First-principles data

When an O atom (bonded to 1 In and 2 Ga; to 2 In and 1 Ga without the defect; 2.94 Å from the defect) at interstitial H (charge -1; as a hydroxyl; nearest metals Ga at 2.5 Å, Ga at 2.7 Å, In at 2.7 Å, Zn at 2.7 Å and Ga at 2.8 Å) in InGaZnO4 with an amorphous structure is calculated with LAK on r2SCAN geometries (remark: such values missed their lab check; a learned potential made the glass; it may ionize in a larger cell; metals trap two of the electrons, and in HSE06 such forms are almost never as stable as charge +1; includes a lasting rearrangement of the glass), the quadrupole coupling C_Q of ¹⁷O is 4.28 MHz.